- BiSb3Se3Te3 [Cm], neutral v_Te (site 3 of 3), 30-atom host supercell: HSE06 calculated max. energy gap near EF 0.356 eV, calculated highest occupied to lowest unoccupied eigenvalue gap 0.356 eV
- LiC [Immm], P substituting for C, 1 in 16: SCAN calculated max. energy gap near EF 2.476 eV, calculated highest occupied to lowest unoccupied eigenvalue gap 0.029 eV
- tetragonal BaO2 [I4/mmm], Y substituting for Ba, 1 in 8: PBEsol (remark: doubtful) calculated max. energy gap near EF 1.850 eV
- CdGa4O8Zn [F-43m], neutral Zn_Ga, 28-atom host supercell: LDA calculated max. energy gap near EF 1.487 eV, calculated highest occupied to lowest unoccupied eigenvalue gap 0.000 eV